Calculated properties

(110)-oriented Mg3SnZn2 surface (P4/mmm, no. 123), 4.7 Å slab by BEEF-vdW (remark: doubtful) -> E_vac − EF 3.94 eV
Ga2Pt3Sr (P6/mmm, no. 191), Sr_Ga⁰ defect, 36-atom host supercell by PBEsol -> DOS within ~0.4 eV of EF 0.312 states/eV per atom
(010)-oriented As4Ba3Mg2 surface (C2/m, no. 12), 6.8 Å slab by HSE06 (remark: doubtful: it includes the strain energy of another functional's geometry) -> E_surf 0.77 J/m2
Au2RhY (P4/mmm, no. 123) by HSE06 -> DOS within ~0.4 eV of EF 0.144 states/eV per atom
Hf3Ni4Si4 (Immm, no. 71), Zr_Hf defect (6-fold site), substituted fraction x = 1/9 by HSE06 -> DOS within ~0.4 eV of EF 0.245 states/eV per atom
Mo2Se3Te (R3m, no. 160), V_Te⁰ defect, relative to the pure elements, supercell of 24 atoms by N12 (remark: doubtful: it includes the strain energy of another functional's geometry) -> energy of formation 2.56 eV
La2AlSi (Pmc21), (010) surface, 6.1 Å film by PBEsol -> E_surf 1.12 J/m2
BiSb11Te12 (P-3m1), middle pair by LDA (remark: doubtful: it includes the strain energy of another functional's geometry) -> binding energy Eb of the defect pair (negative for attraction) -0.009 eV
(10-10)-oriented Ga2LaPd2Sc surface (P-3m1, no. 164), 3.8 Å slab by HSE06 (remark: doubtful) -> DOS within ~0.2 eV of EF 0.884 states/eV per atom
Sr2NiCuP2 (P-6m2), (11-20) surface, 9.9 Å film by HSE06 (remark: doubtful: it includes the strain energy of another functional's geometry) -> E_surf 1.00 J/m2
Co2LaY (C2, no. 5), Zn_Co defect (site 1 of 2), substituted fraction x = 1/14 by PBEsol (remark: doubtful: it relaxed to a cell whose proportions differ from the given one's by over 8%) -> substitutional energy -0.28 eV
CdCu2SSe3Sn (Cm, no. 8) by HISS (remark: doubtful) -> computed maximum bandgap in the neighbourhood of the Fermi energy 1.155 eV
PbSnSSe (R3m), (11-20) surface, 6.3 Å film by r2SCAN+rVV10 (remark: doubtful: the cells may differ in a second way, such as a distortion that only some of them made, so their differences needn't come from the stated change) -> computed energy gap 0.51 eV
AlLaO6Ru2 (Pmn21, no. 31) by PBEsol -> DOS within ~0.4 eV of EF 0.611 states/eV per atom, G_Hill 71.11 GPa, Young's modulus (Voigt–Reuss–Hill average) 192.4 GPa, Poisson's ratio (Voigt–Reuss–Hill average) 0.353, longitudinal wave velocity of the polycrystalline aggregate 6.619 km s⁻¹, polycrystalline shear wave velocity 3.153 km s⁻¹
(001)-oriented NbTa4 surface (I4/m, no. 87), 6.6 Å slab by HSE06 -> DOS within ~0.2 eV of EF 0.820 states/eV per atom
(110)-oriented Au2Nb3 surface (I4/mmm, no. 139), 9.5 Å slab by vdW-DF2 -> DOS within ~0.2 eV of EF 0.759 states/eV per atom